Simulation summary

According to r2SCAN, N on O's site next to Si on Hf's site in monoclinic HfO2 (space group P21/c) (charge -1, at a 4-fold site of O, C1 symmetry, local vibrational mode: the 2nd highest of 2) (remark: may lie within the host's longitudinal optical band) has a share of the mode's kinetic energy (on an O 1.68 Å from the defect's Si) of 0.45, a share of the mode's kinetic energy (on the defect's N) of 0.30, a share of the mode's kinetic energy (on the defect's Si) of 0.10 and a share of the mode's kinetic energy (on an O 1.66 Å from the defect's Si) of 0.08.
At the r2SCAN level, the N–P complex (N_C–P_C) in 4H-SiC (4H polytype, charge 0, Cs symmetry, local vibrational mode: the only one, in a phonon gap) shows a share of the mode's kinetic energy (on the defect's N) of 0.44, a share of the mode's kinetic energy (on a nearby C, the higher in share of 2 such) of 0.10, a share of the mode's kinetic energy (on a nearby C, the lower in share of 2 such) of 0.09, a share of the mode's kinetic energy (on a Si 1.82 Å from the defect's N, the higher in share of 2 such) of 0.09, a share of the mode's kinetic energy (on a Si 1.82 Å from the defect's N, the lower in share of 2 such) of 0.09 and an angle of the motion from the c axis (for the defect's N) of 89 degrees.
At the r2SCAN level, the Te–O complex (Te_Si–O_i) in Si-I (charge +1, Cs symmetry, local vibrational mode: the 2nd highest of 2, mostly of atoms other than the defect's O) shows a share of the mode's kinetic energy (on a Si 1.63 Å from the defect's O) of 0.47, a share of the mode's kinetic energy (on a Si 1.60 Å from the defect's O) of 0.45 and a share of the mode's kinetic energy (on the defect's O) of 0.05.
According to r2SCAN, the B–F complex (B_Si–F_O) in α-quartz SiO2 (charge 0, C1 symmetry, local vibrational mode: the 4th highest of 5, mainly a stretch of Si-F, in a phonon gap) has a share of the mode's kinetic energy (on the defect's F) of 0.48, a share of the mode's kinetic energy (on a Si 1.58 Å from the defect's F) of 0.44 and an angle of the motion from the c axis (for the defect's F) of 70 degrees.